DFT results

According to r2SCAN+rVV10, Mg2GeSe4 (space group I-4) has a net magnetic moment of 0.0 μB per atom.
At the r²SCAN level, Sc3Mn4Ge4 (space group Immm) shows a net magnetic moment of 0.0 μB per atom.
According to r2SCAN+rVV10, In15AuAs16 (space group I-43m) has a net magnetic moment of 0.0 μB per atom.
According to r²SCAN, Fe4TaHf (space group P-3m1) has a net magnetic moment of 1.3 μB per atom.
At the r2SCANh level, Lu6In5SbO18 (space group Cm) shows a net magnetic moment of 0.0 μB per atom.
At the r²SCAN level, AlAg5Mg2 (space group P4/mmm) shows a net magnetic moment of 0.0 μB per atom.
At the r²SCAN level, SrGe7P10 (space group P1) shows a net magnetic moment of 0.0 μB per atom.
At the r2SCAN+rVV10 level, SnGa2MgAs4 (space group I-42m) shows a net magnetic moment of 0.0 μB per atom.